First-principles data

Pb5SSe2Te2 (space group Immm) was studied in WC (remark: doubtful), where its hole mass (harmonic mean over directions) equals 0.115 m_e. Within TASK, a 2D sheet of HfTeHI (space group R3m) (1 layer thick) is found to have a hole mass (harmonic mean over directions) of 0.628 m_e. Within GGA-PBEsol, Cd4ZnSTeSe3 (space group C2) is found to have a hole mass (harmonic mean over directions) of 0.167 m_e and an energy of mixing from Cd4ZnSTe4 and Cd4ZnSSe4 in the Imm2 structure of 4.927 meV/atom. Within r2SCAN+rVV10, B6P5N (space group P-62m) (remark: doubtful) is found to have a hole mass (harmonic mean over directions) of 0.241 m_e. A 2D sheet of Hf2SSe3 (space group Pmn21) (layer count 3) was studied in r2SCAN+D3(BJ), where its hole mass (harmonic mean over directions) equals 0.210 m_e. Sr2MgS3 (space group P-3m1) was studied in PBEsol+D3(BJ), where its hole mass (harmonic mean over directions) equals 0.499 m_e. Na2ZnSnS4 (space group I-42m) was studied in TASK, where its hole mass (harmonic mean over directions) equals 1.701 m_e. Within r2SCAN+rVV10, Rb2K2Mg4BiSb3 (space group I4mm) (remark: doubtful) is found to have a hole mass (harmonic mean over directions) of 0.509 m_e.